Q: What does SCAN give for ZrTaNb2 in Fm-3m?
A: The volume is 19 Å³/atom.

Task: estimate the rMS-RPBEl result for MoTi₃ in #71.
Answer: volume 17 Å³/atom

Q: What does HSE give for CeHS in #194?
A: The volume is 17 Å³/atom.

Task: estimate the MACE-MPA-0 (machine-learned potential) result for CuGe₂Ni₂Pd in #99.
Answer: volume 14 Å³/atom

Q: What does GGA-PBEsol give for TaW₅ in #65?
A: The volume is 16 Å³/atom.

Task: estimate the MACE-MPA-0 (machine-learned potential) result for O₆RuSrTe in #149 (at 20 GPa).
Answer: volume 12 Å³/atom

Q: What does r²SCAN give for BrPb₄SbSe₂ in #139?
A: The volume is 32 Å³/atom.

Q: What does GGA-PBEsol give for TiZr2N in Immm?
A: The volume is 16 Å³/atom.

Q: What does r²SCAN give for CuIrNbPt in #47?
A: The volume is 15 Å³/atom.

Task: estimate the TM result for ordered Sc₀.₂₅Ga₀.₂₅Al₀.₅N in #65 (ε_[100] = +2.4%, uniaxial).
Answer: volume 10 Å³/atom

Task: estimate the mBEEF result for SnTa₂ in #139.
Answer: volume 18 Å³/atom

Q: What does HSE give for CrTi₂ in #63?
A: The volume is 15 Å³/atom.